Simulation summary

We ran RPBE on r²SCAN+rVV10 geometries on (001)-oriented polar orthorhombic Hf0.5Zr0.5O2 (space group Pca2_1) between short-circuited (0001)-oriented rhenium electrodes (d = 8 cation planes, ordered cation sublattice, hcp Re strained to be commensurate with the film, one domain, abrupt junctions, P referred to the cubic fluorite parent phase) (remark: the same calculation in r2SCAN+rVV10 missed its lab check; the electrode is strained by up to 5.5%; includes any change in the interface's bonding) and found that its n-type Schottky barrier for P away from the electrode relative to P toward it is -0.88 eV.